Calculated properties

HSE06 predicts that an oxygen–carbon defect pair (Oᵢ–C(Al)) in α-Al₂O₃ in R-3c (charge 0, spin 1/2, about C1 symmetry, nucleus: Al with 6 O at 1.80 to 2.02 Å, 1.86 Å from the atom with the most spin) (remark: this charge is never the stable one; the isotropic part lacks core polarization) has an isotropic hyperfine parameter a for ²⁷Al of -11.2 MHz and a ²⁷Al anisotropic hyperfine constant b (A∥ = a + 2b) of 0.79 MHz.